compound & system & functional & remark & shortest bond length between an Mo atom of the adsorbate and an O atom of the surface [Å] & shortest bond length between an O atom of the adsorbate and an Ta atom of the surface [Å] & length of the shortest O-H···Cl H-bond, measured from the surface H atom to the acceptor [Å] & largest change in Mo-Cl bond length on adsorption [Å] & largest change in Mo-O bond length on adsorption [Å] \\
\hline
MoO2Cl2 adsorption complex on OH-covered amorphous Ta2O5, with 4.7 OH groups/nm² & coverage 0.79 per nm², intact & r²SCAN+rVV10 & distant slab atoms move, so it may depend on the cell's size; one small patch, and a learned potential made the glass; the surface is metastable, as it has a lower form & 2.05 & 2.19 & 2.22 & 0.171 & 0.094 \\